Crystal	System	Functional	Remark	Result
RhAl (CsCl prototype), Σ5 (310)[001] symmetric tilt GB, Mn on Rh site	on the Rh site under the strongest compression, 1 solute/0.84 nm²	r2SCAN	not checked against measurements	segregation energy from a substitutional site in bulk RhAl (negative if bound) 0.13 eV
substitutional Al on Rh sites at the RhAl(110)/O-terminated α-quartz SiO2(0001) coincidence interface	1 antisite/1.25 nm², 10:6 surface-cell match, twist angle 0°, strain in SiO2 of 0.9% and -1.1%	RPBE	not checked against measurements; an idealized interface, with no sites tried inside the SiO2; the partner has distorted	segregation energy from a substitutional site in bulk RhAl (negative if bound) (most stable site) -5.18 eV